Simulation summary

formula	space group	case	functional	remark	result
RhCl(CO)2 adsorbed on Si-terminated MnP-type RhSi(011) (axes b < a < c) precovered with 7.6 Cl per nm²	-	periodic surface cell of 1.58 square nanometres	rev-vdW-DF2	this method missed its lab check on clean surfaces; the layer rearranges into a higher form than its reference, and a lower one may exist; an adsorbed state may be short-lived	adsorption energy (negative if bound) -2.09 eV
alpha-Al2O3	R-3c	Ga on Al's site next to interstitial Cu, charge 0, spin 1/2, about C3 symmetry, nucleus: Al with 6 O at 1.85 to 2.00 Å, 2.79 Å from the atom with the most spin, mean of 3 alike	PBEsol on HSE06 geometries	this charge is never the stable one	quadrupole coupling eQVzz/h of ²⁷Al -3.71 MHz; net spin on the atom (in its Voronoi cell) 0.000 electrons
aqueous AlF2(H2O)-NHAl(OH)2(H2O) + HCl reaction (Al–N cleavage, AlN cluster model)	-	3 additional explicit water molecules, 1 M preassociated etchant, incoming ligand binds to the metal first	r2SCAN-D4/SMD//B3LYP-D4	this method missed its lab check; the metal has fewer neighbors than in many solids, so may react far more easily than its film; the metal may hold too few waters; ωB97M-V's barriers on metals are below measured ones; forms with a further bridge, which can be much lower, were left out	Gibbs energy barrier at 25 °C (largest rise from the reactants or any minimum reached first) 69.7 kJ/mol; log10 of the Eyring rate per bond in s⁻¹ (25 °C, 1 mol/L of preassociated etchant) 0.6
beta-Ga2O3	-	beryllium–iron complex (Be_Ga–Fe_Ga), charge -1, spin 5/2, on the Ga site with 4 O at a mean 1.84 Å and the Ga site with 6 O at a mean 2.00 Å, about C1 symmetry, nucleus: O with 1 Be at 1.69 Å, 1 Fe at 1.91 Å and 1 Ga at 1.93 Å, 1.91 Å from the atom with the most spin	HSE	-	principal ¹⁷O hyperfine value (smallest in size) -7.68 MHz; principal ¹⁷O hyperfine value (middle in size) -12.5 MHz; principal ¹⁷O hyperfine value (largest in size) -17.7 MHz; core-polarization part of the isotropic ¹⁷O hyperfine coupling 5.50 MHz
zinc-blende AlAs	F-43m	O on As's site next to Si on Al's site, charge 0, C3v symmetry, local vibrational mode: the 4th highest of 8, 2-fold degenerate, in a phonon gap	r²SCAN	its lab check passed, but had no case like this	isotope shift of the harmonic wavenumber (³⁰Si in place of ²⁸Si at the defect's Si) -2.0 cm-1
wurtzite AlN	-	magnesium–vacancy complex (Mg_Al–V_N), charge +1, spin 1/2, about Cs symmetry, nucleus: Al with 4 N at 1.87 to 1.92 Å, 2.98 Å from the atom with the most spin, mean of 2 alike	r2SCAN on HSE06 geometries	the isotropic part lacks core polarization	isotropic ²⁷Al hyperfine coupling a 7.52 MHz; axial ²⁷Al hyperfine coupling b (A∥ = a + 2b) 0.61 MHz
the reaction Al(CH3CH(CH2)CH3)3I* + Cu* → Al(CH3CH(CH2)CH3)2I* + Cu(CH3CH(CH2)CH3)* on Al/Cu-terminated θ-CuAl2(101)	-	-	r2SCAN+rVV10//rev-vdW-DF2	this method puts whole depositions too far uphill; a bond is so stretched that an adsorbate may be little more than its pieces	reaction energy (each species adsorbed separately) -0.55 eV
the reaction SiFCH3* → CH3* + SiF* on Co/Si-terminated CoSi2(110)	-	-	RPBE//rev-vdW-DF2	-	activation barrier from the adsorbed reactant 0.96 eV